{"compound": "Pt12Ga3Ge", "space_group": "P4/mmm", "method": "r2SCAN", "energy of formation [eV per atom]": -0.4}
{"compound": "Cr2LaNaO8", "space_group": "I-4m2", "method": "r2SCAN", "energy of formation [eV per atom]": -2.4}
{"compound": "ScNpO3", "space_group": "Pnma", "method": "r2SCAN+U", "energy of formation [eV per atom]": -3.7}
{"compound": "Sr2YRhO6", "space_group": "Fm-3m", "method": "r2SCAN", "energy of formation [eV per atom]": -2.5}
{"compound": "TaZr2HfN", "space_group": "P4/mmm", "method": "r2SCAN", "energy of formation [eV per atom]": -0.7}
{"compound": "AgKFr2F6", "space_group": "Fm-3m", "method": "r2SCAN", "energy of formation [eV per atom]": -2.3}
{"compound": "La5O10Te2I3", "space_group": "C2/m", "method": "r2SCAN", "energy of formation [eV per atom]": -2.7}
{"compound": "ZnHf2C", "space_group": "R-3m", "method": "r2SCAN", "energy of formation [eV per atom]": -0.7}
{"compound": "SnPtMgCa", "space_group": "Cmc21", "method": "r2SCAN", "energy of formation [eV per atom]": -0.9}
{"compound": "In3ZnSc2", "space_group": "Fmmm", "method": "r2SCAN", "energy of formation [eV per atom]": -0.4}
{"compound": "C24H24N10O8Zn", "space_group": "P-1", "method": "r2SCAN+rVV10", "energy of formation [eV per atom]": -0.1}
{"compound": "Ga4Cu3Y", "space_group": "P4/mmm", "method": "r2SCAN", "energy of formation [eV per atom]": -0.3}
{"compound": "Pd2Fe", "space_group": "I4/mmm", "method": "r2SCAN", "energy of formation [eV per atom]": -0.2}
{"compound": "OsGaSr2O6", "space_group": "Fm-3m", "method": "r2SCAN", "energy of formation [eV per atom]": -2.3}
{"compound": "Cu2PdCaSi", "space_group": "Imm2", "method": "r2SCAN", "energy of formation [eV per atom]": -0.4}
{"compound": "Bi3Al2Ba2", "space_group": "C2/m", "method": "r2SCAN+rVV10", "energy of formation [eV per atom]": -0.6}
{"compound": "Ca2Ag3Ga", "space_group": "Cm", "method": "r2SCAN", "energy of formation [eV per atom]": -0.3}
{"compound": "CoFeB2", "space_group": "Pmc21", "method": "r2SCAN", "energy of formation [eV per atom]": -0.2}
{"compound": "C8H4Cl2S8", "space_group": "C2/m", "method": "r2SCAN+rVV10", "energy of formation [eV per atom]": 0.1}
{"compound": "NbCoPt2", "space_group": "P4/mmm", "method": "r2SCAN", "energy of formation [eV per atom]": -0.5}
{"compound": "Pd15NiFe4", "space_group": "P4/mmm", "method": "r2SCAN", "energy of formation [eV per atom]": -0.1}
{"compound": "AuCuF5", "space_group": "C2/c", "method": "r2SCAN+U+rVV10", "energy of formation [eV per atom]": -1.4}
{"compound": "PdCu2Tl3Br8", "space_group": "P-3m1", "method": "r2SCAN+U+rVV10", "energy of formation [eV per atom]": -0.6}
{"compound": "PbSr5Br12", "space_group": "C2/m", "method": "r2SCAN+rVV10", "energy of formation [eV per atom]": -2.1}